First-principles data

| compound | space group | functional | remark | result |
|---|---|---|---|---|
| CsAgPdSe₂ | Imm2, #44 | r²SCAN | - | calculated minimum direct energy gap 0.518 eV |
| ScTi₂N₃ | P3̄m1, #164 | LDA | doubtful: it includes the strain energy of another functional's geometry | E_f -2.48 eV atom⁻¹ |